First-principles data

PET-OMat-S (machine-learned potential) gives the (100) surface of Pd3Ni7 in C2/m (12.7 Å film) an E_surf of 1.95 J/m^2.